Computed values

Formula  Space group  Functional  Remark  Magnetic moment per atom [μB per atom]
Sr2CdUO6  P21/c, no. 14  HSE06  -  0.00
LaPtSb  P63mc, no. 186  PBE  -  0.00
Mn(OH)3  Cc, no. 9  r2SCAN+U+rVV10  -  0.57
Ga2Te3  Cc, no. 9  PBE  -  0.00
Cs2Co3O6  P1, no. 1  r2SCAN+U  -  0.00
Hg3Te2I2  I213  r²SCAN  -  0.00
CoIr3  Pm-3m, no. 221  r²SCAN  -  0.00
Ti2CBr2  P-3m1, no. 164  r2SCAN+rVV10  -  0.00
K2O2  P63/mmc, no. 194  PBE  -  0.00
orthorhombic UB2C  -  r²SCAN  -  0.00
MoNi  P4/mmm, no. 123  r²SCAN  -  0.00
SnO  Pmn21, no. 31  r2SCAN+rVV10  -  0.00
Ag2TeSe  P212121, no. 19  PBE  -  0.00
ScTaN2  P63/mmc, no. 194  r²SCAN  -  0.00
cotunnite-type CaH2  Pnma  r2SCAN+rVV10  -  0.00
YbNi4B  P6/mmm  r²SCAN  -  0.00
Sc2NbWCN3  P3m1  r²SCAN  -  0.00
Mn6Pt9Ga4  P-4m2, no. 115  r²SCAN  the magnetic order is undecided  0.00
RbNaCdO2  I-4m2, no. 119  r²SCAN  -  0.00
NaAgF2  Fd-3m, no. 227  r²SCAN  -  0.00
LiAlO2  Fd-3m, no. 227  r²SCAN  -  0.00
CsAl3S5  P21, no. 4  PBE  -  0.00
MgCoB  P4/nmm, no. 129  PBEsol  -  0.00
Sr2Pd4H  F-43m  r²SCAN  -  0.00